First-principles data

According to AM05, a neutral missing Pd atom (v_{Pd}) (6-fold site) in PdAgO2 (P2/m) (24-atom supercell, referenced to the pure elements) (remark: doubtful: it includes the strain energy of another functional's geometry) has a formation energy E_f of 3.53 eV.

According to SOGGA, the (0 0 1) surface of Ir2PtGe4 (C2/m) (11.3 Å thick film) has a DOS near E_F (about ±0.2 eV) of 0.468 states/eV per atom.

At the mBEEF level, a neutral missing Te atom (v_{Te}) (next to 2 Cd, 1 Hg and 1 Zn) in Cd3HgZn2Te6 (Pm) (24-atom supercell, referenced to the pure elements) (remark: doubtful: it includes the strain energy of another functional's geometry) shows a formation energy E_f of 1.97 eV.

At the DFT-HSE06 level, the (110) surface of SrGeF6 (Fm-3m) (8.9 Å film) shows an EA of 2.61 eV.